Simulation summary

We ran r²SCAN on Si: silicon with 3 N and 1 Si added, in charge state +1, structure c219aa and found that its energy relative to the starting structure is -0.75 eV.